thermal ALD of Al3Ti on Al-terminated Al3Ti(110) from Ti(CH3)Cl3, then AlH(CH3)2, doses: 10 Pa for 2 s then 100 Pa for 10 s, with 5 s purges; a mean-field microkinetic model on RPBE//rev-vdW-DF2 (worse than guessing on published processes) (remark: this model missed its lab check; growth from the precursor alone may be false; the model has no sink for the precursor's carbon, so any that stays limits growth; saturation is unsure, as dense layers rebuild the surface; the cycles deposit an excess of the co-reactant's metal, off the film's composition, with solid TiC favoured; the amount may depend on the film's assumed reach; the co-reactant alone keeps depositing its own metal); net Ti growth per cycle at 200 °C 14 atoms/nm²
SiO2 on Si0.75Ge0.25(001) coherently strained to Si, Si dangling bond (backed by two Si and one Ge, a centre of the Pb family) with added SH near the interface, d_int = 0.9 Å (in Si0.75Ge0.25, from interface #1); HSE (remark: one site in one model; the site was built around H, so may be tight; a lower structure may be missing; its depth differs with its charge; not checked against measurements); passivation reaction energy (negative if exothermic) exchanging atoms with orthorhombic S8 and H2 molecules (Fermi level at mid-gap of Si0.75Ge0.25) -1.52 eV; ΔE_r of passivation by H2S releasing 1/2 H2 (ΔE_r < 0 exothermic), E_F = midgap of Si0.75Ge0.25 -1.10 eV